PBEsol+SOC run on ZnRh9W2 (P4/mmm), point defect Co_Rh (site 4 of 4), doped with 11.1% cobalt finished: N(E) within ~0.4 eV of EF = 0.871 states/eV per atom